First-principles data

[PET-MAD-S 1.6 (machine-learned potential)] HfNb5 (space group #12): polycrystalline shear modulus in the Voigt-Reuss-Hill approximation = 25.56 GPa, isotropic Young's modulus in the Voigt–Reuss–Hill (VRH) scheme = 71.50 GPa, polycrystalline Poisson's ratio ν (Hill average) = 0.399, polycrystalline P-wave velocity = 4.005 km s⁻¹, transverse elastic wave velocity in the polycrystal = 1.644 km s⁻¹, Debye temperature derived from elastic moduli = 208.3 K
[PET-OMAD-S (machine-learned potential)] MgSnCu3Ag (space group #160): polycrystalline shear modulus in the Voigt-Reuss-Hill approximation = 41.91 GPa, isotropic Young's modulus in the Voigt–Reuss–Hill (VRH) scheme = 110.1 GPa, elastic modulus C11 = 161.1 GPa, elastic modulus C12 = 69.07 GPa, elastic modulus C13 = 69.00 GPa, elastic modulus C33 = 151.5 GPa
[GGA-PBEsol] Zn2Pt5Cu (space group I4/mmm): polycrystalline shear modulus in the Voigt-Reuss-Hill approximation = 80.69 GPa, isotropic Young's modulus in the Voigt–Reuss–Hill (VRH) scheme = 216.8 GPa, elastic modulus C11 = 367.8 GPa, elastic modulus C12 = 135.1 GPa, elastic modulus C13 = 197.5 GPa, elastic modulus C33 = 284.1 GPa
[PET-OMat-S (machine-learned potential)] MnRh2Al3 (space group #123): polycrystalline shear modulus in the Voigt-Reuss-Hill approximation = 86.97 GPa, isotropic Young's modulus in the Voigt–Reuss–Hill (VRH) scheme = 219.0 GPa, elastic modulus C11 = 275.6 GPa, elastic modulus C12 = 115.8 GPa, elastic modulus C13 = 109.6 GPa, elastic modulus C33 = 176.9 GPa
[PET-OMat-S (machine-learned potential)] CaRuSn (space group #129): polycrystalline shear modulus in the Voigt-Reuss-Hill approximation = 26.16 GPa, isotropic Young's modulus in the Voigt–Reuss–Hill (VRH) scheme = 67.84 GPa, elastic modulus C11 = 123.4 GPa, elastic modulus C12 = 44.34 GPa, elastic modulus C13 = 25.96 GPa, elastic modulus C33 = 79.09 GPa
[MACE-MPA-0 (machine-learned potential)] ScCuSe2 (space group P-421m): polycrystalline shear modulus in the Voigt-Reuss-Hill approximation = 31.55 GPa, isotropic Young's modulus in the Voigt–Reuss–Hill (VRH) scheme = 81.12 GPa, elastic modulus C11 = 101.4 GPa, elastic modulus C12 = 44.40 GPa, elastic modulus C13 = 48.73 GPa, elastic modulus C33 = 82.84 GPa
[MACE-MPA-0 (machine-learned potential)] Al4InP3Se3 (space group #25): polycrystalline shear modulus in the Voigt-Reuss-Hill approximation = 27.38 GPa, isotropic Young's modulus in the Voigt–Reuss–Hill (VRH) scheme = 69.94 GPa, polycrystalline Poisson's ratio ν (Hill average) = 0.277, polycrystalline P-wave velocity = 5.077 km s⁻¹, transverse elastic wave velocity in the polycrystal = 2.818 km s⁻¹, Debye temperature derived from elastic moduli = 323.1 K
[PET-MAD-S 1.6 (machine-learned potential)] YSc6AlN8 (space group #65): polycrystalline shear modulus in the Voigt-Reuss-Hill approximation = 153.3 GPa, isotropic Young's modulus in the Voigt–Reuss–Hill (VRH) scheme = 363.7 GPa, polycrystalline Poisson's ratio ν (Hill average) = 0.186, polycrystalline P-wave velocity = 9.343 km s⁻¹, transverse elastic wave velocity in the polycrystal = 5.801 km s⁻¹, Debye temperature derived from elastic moduli = 847.5 K